Crystal & System & Method & Remark & Result & experimental value \\
\hline
Sr0.5Pb0.5Ti0.75Ge0.25O3/YIn0.5Ga0.5O3, (001) orientation, at the in-plane lattice constant of KTaO3 & - & a dielectric-dependent hybrid+SOC & - & valence band discontinuity ΔE_v (positive if higher in the first layer) 0.946 eV; calculated bandgap of the first layer 2.783 eV; calculated bandgap of the second layer 5.299 eV & - \\
Sc3CoC4 on top of ZnO(10-10) & - & DFT (r2SCAN) & - & specific interfacial energy -2.92 J m-2 & - \\
Ta5Si3 on top of Si(001) & - & DFT (r2SCAN) & - & specific interfacial energy 1.63 J m-2 & - \\
tetragonal HfH2(101) deposited on rhombohedral YOF(0001) & - & r2SCAN+rVV10 & this method failed a lab check: work of separation & work of separation 0.48 J m-2 & - \\
cubic BeS(110) deposited on cubic LiAlSi(110) & - & r2SCAN+rVV10 & - & work of separation 0.38 J m-2; minimum interfacial distance 2.38 Å; interface dipole Δ 0.70 eV & - \\
Pd in Ru & - & DFT (r2SCAN) & - & stacking-fault energy slope -25.031 mJ/m² per at.%; stacking fault energy of the pure metal 702.062 mJ/m²; lattice volume expansion per solute atom 1.196 Å^3 & - \\
Ir2P on top of SiGe(001) & - & r2SCAN with HSE06 band edges & this method failed its lab check & n-type Schottky barrier 0.53 eV; p-type Schottky barrier 0.50 eV & - \\
Mo(110)/PbF2(111) (fluorite structure) & - & r2SCAN+rVV10 with HSE06 band edges & - & n-type Schottky barrier 2.11 eV & - \\
F as an interstitial at the interface of TiSi(001) on Si(111) & 1.95×10¹⁴ per cm² & DFT (r2SCAN) & another sort of site lies lower; the contact is strongly strained; an idealized interface; this method failed its lab check & segregation energy from bulk Si -0.93 eV; interfacial segregation energy relative to bulk TiSi -1.16 eV; transfer energy from bulk Si to bulk TiSi 0.23 eV & - \\
cubic YbHg(110)/tetragonal InGaSb2(112) [zincblende (110)] interface & - & r2SCAN+rVV10 with HSE06 band edges & this method failed a lab check: a barrier's change between two metals on one substrate & n-type Schottky barrier 0.06 eV; p-type Schottky barrier 0.05 eV & - \\
R-3m YOF(0001) on P21/m ZrS3(001) & - & r2SCAN+rVV10 & - & work of separation 0.25 J m-2; minimum interfacial distance 2.93 Å; interface dipole Δ 0.04 eV & - \\
monoclinic HfO2(10-1)/hexagonal ZnO(10-10) heterojunction & - & r2SCAN+rVV10 with HSE06 band edges & - & valence band discontinuity ΔE_v (positive if higher in the film) -0.21 eV; conduction band discontinuity ΔE_c (positive if higher in the film) 2.93 eV & the interface of ZnO with HfO2: conduction band offset 2.29 eV (HfO2's edge is the higher) \\
In(101)/ZrO2(101) (tetragonal zirconia structure) & - & r2SCAN+rVV10 & - & interfacial separation 2.44 Å & - \\
amorphous Hf1O1.71N0.19 on Si & - & DFT (r2SCAN) & a learned potential made the glass; this method failed its lab check & insulator density 9.211 g/cc; insulator ε_∞ 4.431 & - \\
Zn0.625Mg0.375O/ZnO, (0001) orientation, at the in-plane lattice constant of ZnO & - & HSE06+SOC & - & conduction band discontinuity ΔE_c (positive if higher in the second layer) -0.535 eV; calculated bandgap of the first layer 3.341 eV; calculated bandgap of the second layer 2.472 eV & - \\
Zr in place of Ti at the interface of C49-TiSi2(010) on Si0.5Ge0.5(001) & 1.62×10¹⁴ per cm² & DFT (r2SCAN) & an idealized interface; this method failed its lab check & energy difference ΔE (Si site in the bulk-like region of Si0.5Ge0.5 minus main interfacial site) 3.81 eV; energy difference ΔE (Ge site in the bulk-like region of Si0.5Ge0.5 minus main interfacial site) 3.85 eV; ΔE(X_Ti, layer 2 of C49-TiSi2), referenced to the main interface site 0.00 eV; energy difference between X_Ti in bulk C49-TiSi2 and the impurity at the main interface site (bulk minus interface) 0.42 eV & - \\
TiSe on top of Si(110) & - & r2SCAN with HSE06 band edges & this method failed its lab check & n-type Schottky barrier 0.63 eV; p-type Schottky barrier 0.49 eV & - \\
Os in contact with amorphous Al2O3 & - & DFT (r2SCAN) & a learned potential made the glass; this method failed a lab check: effective work function on HfO₂ & effective work function (EWF) 4.495 eV & - \\
Lu5Si3 on Si(001), with segregated Ba & - & DFT (r2SCAN) & - & specific interfacial energy 0.84 J m-2 & - \\
LaPt2 on top of AlGaAs2(001) & - & r2SCAN with HSE06 band edges & this method failed its lab check & n-type Schottky barrier 0.66 eV; p-type Schottky barrier 1.08 eV & - \\
cubic K(100) deposited on orthorhombic Ta3N5(110) & - & r2SCAN+rVV10 & - & minimum interfacial distance 2.82 Å; interface dipole Δ -2.03 eV & - \\
Ta3Re in contact with amorphous Al2O3 & - & DFT (r2SCAN) & a learned potential made the glass & work function of the separated electrode 3.933 eV; ideal work of separation with unrelaxed surfaces 2.983 J m-2 & - \\
In(101)/TeO2(100) (paratellurite structure) & - & r2SCAN+rVV10 & - & interfacial separation 1.63 Å & - \\
trigonal BaMg2Bi2(10-11) deposited on tetragonal AlInP2(100) [zincblende (110)] & - & r2SCAN+rVV10 & - & work of separation 0.69 J m-2; minimum interfacial distance 2.52 Å; interface dipole Δ -1.03 eV & - \\
crystalline OsPt in contact with amorphous HfO2 & - & DFT (r2SCAN) & a learned potential made the glass & work function of the separated electrode 5.511 eV; ideal work of separation with unrelaxed surfaces 1.693 J m-2 & - \\
hexagonal SrIn2P2(10-10) deposited on cubic SrZrO3(110) & - & r2SCAN+rVV10 & - & work of separation 0.81 J m-2; minimum interfacial distance 2.15 Å; interface dipole Δ 0.22 eV & - \\
P63/mmc Ti2GaN(0001) on Pbcm CaNb2O4(010) & - & r2SCAN+rVV10 & this method failed a lab check: work of separation & work of separation 1.16 J m-2 & - \\
tetragonal Cu2ZnGeTe4(100)/cubic VFeSb(110) heterojunction & - & r2SCAN+rVV10 with HSE06 band edges & - & valence band discontinuity ΔE_v (positive if higher in the film) 0.62 eV; conduction band discontinuity ΔE_c (positive if higher in the film) -0.43 eV & - \\
cubic Cu(111) deposited on orthorhombic GeS(100) & - & r2SCAN+rVV10 & this method failed a lab check: work of separation & work of separation 1.11 J m-2 & - \\
PdTe2 on top of 6H-SiC(000-1) & - & r2SCAN with HSE06 band edges & this method failed its lab check & n-type Schottky barrier 0.90 eV; p-type Schottky barrier 2.01 eV & - \\
K(110)/PtSi(210) (MnP structure) & - & r2SCAN+rVV10 & - & work of separation 1.50 J m-2; work of adhesion W_ad (at most 2γ_metal) 0.26 J m-2; Young–Dupré contact angle 0 degrees; interfacial separation 1.95 Å & - \\
amorphous Ta0.9Sr0.1O2.35 on GaAs & - & dielectric-dependent PBE0 & a learned potential made the glass; this method failed its lab check & calculated gate dielectric bandgap 5.734 eV & - \\